According to B2GP-PLYP-D3(BJ)//ωB97X-D3(BJ), the gas-phase dissociative electron attachment e⁻ + SiBr2I → SiBr2 + I⁻ (remark: not checked against measurements) has a thermodynamic energy threshold E_thr at 0 K of -1.41 eV.